DFT results

a single Cu adatom on Cu(100) with Ru in a quarter of its top layer was studied in r2SCAN+rVV10 (remark: not checked against measurements; the slab's magnetism may be an artefact; the added element's arrangement is assumed), where its lowest hopping diffusion barrier equals 0.583 eV and its surface exchange barrier equals 0.808 eV. Within r2SCAN+rVV10, an In adatom on bare InP(110) (remark: this method missed its lab check on barriers) is found to have a lowest hopping diffusion barrier of 0.189 eV and a hopping diffusion barrier along the second easiest direction of 0.537 eV. Within r2SCAN+rVV10, the Ru monomer on Mo(110) with a quarter of the first-layer atoms replaced by Au (remark: not checked against measurements; the added element's arrangement is assumed) is found to have a lowest hopping diffusion barrier of 1.457 eV and a surface exchange barrier of 0.799 eV. Within PBEsol, isolated Mo(ads) on biaxially strained Ir(111) (ε = −3%, compressive) (remark: not checked against measurements) is found to have a lowest hopping diffusion barrier of 0.466 eV. Within r2SCAN+rVV10, a single platinum adatom on two pseudomorphic layers of Ru on Pt(111) (remark: not checked against measurements; the added element's arrangement is assumed) is found to have a lowest hopping diffusion barrier of 0.486 eV. a Ni adatom on bare AlN(10-10) was studied in r2SCAN+rVV10 (remark: this method missed its lab check on barriers; assumes that the spin changes freely along the path; functionals disagree on its spin), where its lowest hopping diffusion barrier equals 0.317 eV and its hopping diffusion barrier along the second easiest direction equals 1.475 eV. a single Ag adatom on the Ni(111) surface was studied in r2SCAN+rVV10 (remark: this method missed its lab check on barriers), where its lowest hopping diffusion barrier equals 0.057 eV. an isolated W adatom on W(110) with 0.25 ML of Ru substituted into the surface layer was studied in RPBE (remark: not checked against measurements; the added element's arrangement is assumed), where its lowest hopping diffusion barrier equals 1.187 eV. an isolated Rh adatom on Rh(111) with 0.25 ML of Pb substituted into the surface layer was studied in PBEsol (remark: not checked against measurements; the added element's arrangement is assumed), where its lowest hopping diffusion barrier equals 0.605 eV and its surface exchange barrier equals 1.118 eV. Within RPBE, an isolated Ru adatom on Ru(0001) with 0.25 ML N (remark: not checked against measurements; functionals disagree on its spin; the added element's arrangement is assumed) is found to have a lowest hopping diffusion barrier of 0.260 eV. Within RPBE, a lone silver adatom on Ag(111) (remark: the same calculation in r2SCAN+rVV10 missed its lab check on barriers) is found to have a lowest hopping diffusion barrier of 0.053 eV. isolated Cu(ads) on biaxially strained Co(0001) (ε = −3%, compressive) was studied in r2SCAN+rVV10 (remark: not checked against measurements), where its lowest hopping diffusion barrier equals 0.046 eV. an individual molybdenum atom adsorbed on Si(111) whose outermost atoms are each terminated by one fluorine atom was studied in PBEsol (remark: the same calculation in r2SCAN+rVV10 missed its lab check on barriers; the adatom is metastable, as it's lower once it enters or rearranges the surface; it may sink or react before it hops; assumes that the spin changes freely along the path; functionals disagree on its spin; an idealized termination), where its lowest hopping diffusion barrier equals 1.709 eV. a single C adatom on Pd(111) was studied in r2SCAN+rVV10 (remark: this method missed its lab check on barriers; the slab's magnetism may be an artefact), where its lowest hopping diffusion barrier equals 0.640 eV. a single Cu adatom on Ge(100)-(2×1), with one H on each dimer atom was studied in r2SCAN+rVV10 (remark: this method missed its lab check on barriers; the adatom is metastable, as it's lower once it enters or rearranges the surface), where its lowest hopping diffusion barrier equals 0.135 eV and its hopping diffusion barrier along the second easiest direction equals 0.375 eV. Within rev-vdW-DF2, a single Mn adatom on monolayer WSe2 (remark: the same calculation in r2SCAN+rVV10 missed its lab check on barriers) is found to have a lowest hopping diffusion barrier of 0.092 eV. a Pd adatom on bare TiN(100) was studied in r2SCAN+rVV10 (remark: this method missed its lab check on barriers; the program warned about an electronic state), where its lowest hopping diffusion barrier equals 0.205 eV. Within r2SCAN+rVV10, a single Ag adatom on bare α-Al2O3(0001) (remark: this method missed its lab check on barriers) is found to have a lowest hopping diffusion barrier of 0.134 eV. Within r2SCAN+rVV10, a single Ru adatom on bare ZrN(100) (remark: this method missed its lab check on barriers; the program warned about an electronic state) is found to have a lowest hopping diffusion barrier of 1.114 eV. Within PBEsol, a single Cl adatom on the Ta(110) surface (remark: the same calculation in r2SCAN+rVV10 missed its lab check on barriers) is found to have a lowest hopping diffusion barrier of 0.370 eV. an Au adatom on bare GaN(10-10) was studied in HSE06//r2SCAN+rVV10 (remark: the same calculation in r2SCAN+rVV10 missed its lab check on barriers), where its lowest hopping diffusion barrier equals 0.421 eV and its hopping diffusion barrier along the second easiest direction equals 0.641 eV. Within PBEsol, a Mo adatom on bare MgO(100) (remark: the same calculation in r2SCAN+rVV10 missed its lab check on barriers) is found to have a lowest hopping diffusion barrier of 0.180 eV. Within PBEsol, an individual O adatom on monolayer graphene (remark: the same calculation in r2SCAN+rVV10 missed its lab check on barriers) is found to have a lowest hopping diffusion barrier of 0.901 eV. an isolated Cu adatom on Ti(0001) under 3% biaxial tensile strain was studied in r2SCAN+rVV10 (remark: not checked against measurements), where its lowest hopping diffusion barrier equals 0.065 eV.